Fm-3m CaS(100) on P4/nmm BaHfN2(001), fit 2 by r²SCAN+rVV10 → interface separation energy 0.389 J/m², minimum interfacial distance 3.13 Å, dipole-induced potential shift at the interface 0.396 eV
GaSe(0001) (P6_3/mmc)/tetragonal BiOBr(001) interface by r²SCAN+rVV10 → interface separation energy 0.195 J/m², minimum interfacial distance 3.63 Å, dipole-induced potential shift at the interface -0.0838 eV
tetragonal CrO2(101)/trigonal Ti2O(01-11) interface by r²SCAN+rVV10 → interface separation energy 4.28 J/m², minimum interfacial distance 1.77 Å, junction contact potential 2.38 eV
trigonal La2O3(0001)/hexagonal InGaO3(10-10) interface, fit 2 by r²SCAN+rVV10 → interface separation energy 1.10 J/m², minimum interfacial distance 1.93 Å, dipole-induced potential shift at the interface -0.920 eV
fcc Al(100)/cubic SrMnO3(100) interface by r²SCAN+rVV10 (remark: this method failed a lab check: work of separation) → interface separation energy 4.15 J/m²
trigonal La2O3(0001)/orthorhombic Au2O3(010) interface by r²SCAN+rVV10 → interface separation energy 2.29 J/m², minimum interfacial distance 1.96 Å, dipole-induced potential shift at the interface -1.65 eV
fcc Al(100)/tetragonal PrOCl(001) interface by r²SCAN+rVV10 (remark: this method failed a lab check: work of separation) → interface separation energy 0.240 J/m²
hexagonal InN(10-10)/hexagonal ZnO(11-20) interface by r²SCAN+rVV10 → interface separation energy 1.56 J/m², minimum interfacial distance 1.96 Å, dipole-induced potential shift at the interface -0.278 eV
cubic LaS(100)/cubic TaC(100) interface by r²SCAN+rVV10 → interface separation energy 1.27 J/m², minimum interfacial distance 2.67 Å, junction contact potential -1.71 eV
hexagonal ScB2(0001)/hexagonal CdS(0001)A interface by r²SCAN+rVV10 (remark: this method failed a lab check: work of separation) → interface separation energy 2.53 J/m²
Pt(001) on KTaO3(110) (cubic perovskite structure) by r²SCAN+rVV10 (remark: this method failed a lab check: a work of adhesion's change between two substrates) → work of interfacial separation per unit area 1.12 J/m², work of adhesion (lesser of the work of separation and twice the metal surface energy) 1.12 J/m², equilibrium contact angle 124 deg
hexagonal Ti(0001)/cubic SrF2(111) interface by r²SCAN+rVV10 (remark: this method failed a lab check: work of separation) → interface separation energy 0.761 J/m²